Simulation summary

gaseous TiCl(OMe)3⁺, doublet, cation of: chlorotrimethoxotitanium | ωB97X-D3(BJ) | largest O-Ti-O angle 115 degrees